First-principles data

monoclinic TaHf2S3Se3 (Cm)
functional: HSE06
density of states N(E) averaged over approximately EF ± 0.2 eV: 0.239 states/eV per atom

cubic Zn2Gd (Fd-3m)
functional: LDA
net magnetization: 0.00 μB/atom

trigonal Ir2Co7Ni (P3m1)
functional: PBEsol
lattice constant a: 2.565 angstrom
unit cell dimension c: 20.01 angstrom
theoretical density: 12.46 g/cm3
average nearest-neighbor distance: 2.448 angstrom
shortest center-to-vertex distance in the Ir coordination polyhedron: 2.565 angstrom
maximum distance from Ir to its first-shell neighbors: 2.590 angstrom

NiGeSe2 (P4/nmm)
functional: LDA
average volume per atom: 19.5 Å^3/atom